## La₄BBrCl₄ in C2/m, monoclinic
r2SCAN results
volume: 31.1 Å³ per atom

## vanadyl molybdate (010) surface in Cm, monoclinic, 5.6-Å-thick slab
HSE06 results
remark: doubtful: it includes the strain energy of another functional's geometry
surface energy: 0.57 J/m²

## Ce-Ni-Ga compound Ce₂NiGa₁₀ in I4/mmm, tetragonal, neutral interstitial C atom, 26-atom host supercell
PBEsol results
largest shift of a host atom: 0.234 Å

## barium lanthanum telluride (BaLa₂Te₄) in Cmcm, orthorhombic, neutral interstitial H atom, 28-atom host supercell
BEEF-vdW results
calculated widest gap near the Fermi level: 0.627 eV
calculated gap between filled and empty levels: 0.000 eV